crystal  symmetry  method  mean distance between the P site and its first-shell neighbors [Å]
NaScBi2P2  Pm  PBE  3.145